At the rev-vdW-DF2 level, trigonal Bi2 Pb2 S5 (space group #156) (ordered P3m1 structure with 21% unlike-atom pairs) shows an energy relative to the P-3m1 order with 29% unlike pairs of 64.44 meV/atom.
At the LDA level, trigonal As2 Sn2 Te5 (space group #156) (ordered P3m1 structure with 36% unlike-atom pairs) (remark: doubtful: it includes the strain energy of another functional's geometry) shows an energy relative to the P-3m1 order with 29% unlike pairs of 1.389 meV/atom.
According to LDA, trigonal As2 Se5 Sn2 (space group #156) (remark: doubtful: it includes the strain energy of another functional's geometry) has an energy relative to the P-3m1 order with 29% unlike pairs of 1.966 meV/atom.